Be3 Pd2 Pt2 (I4/mmm, tetragonal) was studied in r2SCAN, where its V/N equals 11.8 A^3/atom.